Calculated properties

compound  space group  method  remark  bulk elastic modulus [GPa]  experiment
TaNb3Ni4  I4mm  PBEsol  -  215  -
Co$_{2}$Ga$_{3}$Sc  Cmcm, orthorhombic  PBEsol  -  131  -
CrCo5  Amm2  PBEsol  doubtful  245  -
NbSiTa  Fmmm, orthorhombic  PET-MAD-S 1.6 (machine-learned potential)  -  172  -
Cu$_{8}$GaIn$_{3}$Sc$_{2}$Ti$_{2}$  I4/mmm, tetragonal  PET-OMat-S (machine-learned potential)  -  85  -
Cd$_{2}$GeP$_{4}$Si  I$\bar{4}$, tetragonal  MACE-MPA-0+D3(BJ) (machine-learned potential)  -  81  -
Al$_{3}$InPt$_{4}$Ta$_{4}$  P$\bar{4}$3m, cubic  r2SCAN  -  186  -
Au$_{2}$Y$_{3}$Zn  P4/mmm, tetragonal  PET-OMAD-S (machine-learned potential)  -  77  -
Cl$_{3}$IPdRb$_{2}$  Amm2, orthorhombic  PBEsol  -  12  -
Al$_{2}$BFe$_{6}$  P$\bar{6}$2m, hexagonal  MACE-MPA-0 (machine-learned potential)  -  157  -
N$_{7}$V$_{3}$Zr$_{4}$  R3m, rhombohedral  MACE-MPA-0 (machine-learned potential)  -  234  -
rutile (titania)  -  PBE0  -  243  bulk modulus 215 GPa (rutile)
CoCuIn$_{8}$Pd$_{2}$  I4/mmm, tetragonal  HSE12s  -  82  -
Y3Pt2AgIn3  P-62m  PBEsol  -  101  -
InPd$_{6}$Y$_{2}$  P$\bar{3}$m1, trigonal  MACE-MPA-0 (machine-learned potential)  -  105  -
CuNiRu  Imm2, orthorhombic  MACE-MPA-0 (machine-learned potential)  -  205  -